Simulation summary

Q: What does rev-vdW-DF2 give for the reaction of adsorbed cyclo[C(CH3)CCCHCH(O)] with adsorbed O to adsorbed cyclo[C(CH2)CCCHCH(O)] and OH on Ir(100) (remark: this method missed its lab check)?
A: The E_act vs. separately adsorbed reactants is 1.01 eV.